At the DFT-HSE06 level, Pb4CdSTe4 in R-3m shows a volume of 31.5 A^3/atom.
According to DFT-PBEsol, LiZn7Ag6 in Amm2 (remark: doubtful: it relaxed to a cell whose proportions differ from the given one's by over 8%) has a volume of 14.9 A^3/atom.
At the DFT-r2SCAN level, BaSbAsP in Cm shows a volume of 30.0 A^3/atom.
At the DFT-PBEsol level, TiWNi2Si2 in P21/m shows a volume of 12.6 A^3/atom.
At the DFT-HSE06 level, MgLaRhSi2 in F222 shows a volume of 18.6 A^3/atom.
At the DFT-HSE06 level, TaNb2W6Al3 in Immm (remark: doubtful: it relaxed to a cell whose proportions differ from the given one's by over 8%) shows a volume of 16.2 A^3/atom.
According to DFT-r2SCAN, CuGe2P3 in Imm2 has a volume of 19.1 A^3/atom.
At the DFT-r2SCAN level, Rb2Hg4ScAlTe8 in P222 shows a volume of 39.1 A^3/atom.